Calculated properties

## InAl5Sb2As4 (Pm)
DFT (r2SCAN) results
mean distance from Sb to its 4 nearest neighbours: 2.640 Å
mean distance from As to its 4 nearest neighbours: 2.525 Å

## Zn2Si2PSb3 (C2)
DFT-PBEsol results
mean distance from Sb to its 4 nearest neighbours: 2.599 Å

## In3GaAl4Sb8 (Pm)
hybrid DFT (HSE06) results
mean distance from Sb to its 4 nearest neighbours: 2.730 Å

## B8P6SbAs (Amm2)
hybrid DFT (HSE06) results
mean distance from Sb to its 4 nearest neighbours: 2.181 Å

## In2Ga6As2Bi3Sb3 (C2)
DFT (r2SCAN) results
mean distance from Sb to its 4 nearest neighbours: 2.705 Å
mean distance from Bi to its 4 nearest neighbours: 2.765 Å

## Hf3ZrNi4Ga2BiSb (C2)
hybrid DFT (HSE06) results
mean distance from Sb to its 4 nearest neighbours: 2.579 Å
mean distance from Bi to its 4 nearest neighbours: 2.625 Å

## GaAl7Sb4As4 (Pmm2)
hybrid DFT (HSE06) results
mean distance from Sb to its 4 nearest neighbours: 2.630 Å

## Zn2Sn2PBiSb2 (C2)
DFT-PBEsol results
mean distance from Sb to its 4 nearest neighbours: 2.720 Å
mean distance from Bi to its 4 nearest neighbours: 2.826 Å

## In8N4P2SbAs (P1)
DFT (r2SCAN) results
mean distance from Sb to its 4 nearest neighbours: 2.708 Å

## InGaAl2P2Sb2 (Cm)
DFT (r2SCAN) results
mean distance from Sb to its 4 nearest neighbours: 2.665 Å

## Be2SnSiSb3As (P1)
DFT (r2SCAN) results
mean distance from Sb to its 4 nearest neighbours: 2.583 Å

## In2SbAsS6Se2 (P1)
hybrid DFT (HSE06) results
mean distance from Sb to its 4 nearest neighbours: 2.377 Å

## Sr2Sb2O4BrCl (Pm)
hybrid DFT (HSE06) results
mean distance from Sb to its 4 nearest neighbours: 2.111 Å

## AlB3PSb2As (Pm)
DFT (r2SCAN) results
mean distance from Sb to its 4 nearest neighbours: 2.383 Å

## Ga7N3Sb3As (P1)
hybrid DFT (HSE06) results
mean distance from Sb to its 4 nearest neighbours: 2.604 Å

## Ru4Sb3AsS4 (P1)
hybrid DFT (HSE06) results
mean distance from Sb to its 4 nearest neighbours: 2.565 Å

## InAl4AsSb3P (Cm)
hybrid DFT (HSE06) results
mean distance from Sb to its 4 nearest neighbours: 2.665 Å
mean distance from P to its 4 nearest neighbours: 2.477 Å

## Be2Ge2PSb2As (P1)
DFT (r2SCAN) results
mean distance from Sb to its 4 nearest neighbours: 2.542 Å

## In8Ga4Sb9P3 (Fmm2)
DFT (r2SCAN) results
mean distance from Sb to its 4 nearest neighbours: 2.770 Å

## Ga4B2P4SbAs (C222)
DFT (r2SCAN) results
mean distance from Sb to its 4 nearest neighbours: 2.515 Å

## MgGeSbAs (I212121)
hybrid DFT (HSE06) results
mean distance from Sb to its 4 nearest neighbours: 2.703 Å